DFT results

[ωB97X-D3(BJ)] gaseous AlMe3(thf)⁺, doublet, cation of: trimethyl(tetrahydrofuran)aluminium: θ_max(C–Al–O) = 109 degrees